r²SCAN+rVV10 predicts that AgMg(110)/matlockite-structured lanthanum oxybromide (001) (remark: this method failed a lab check: a work of adhesion's change between two substrates) has an ideal work of separation of 0.250 J/m2.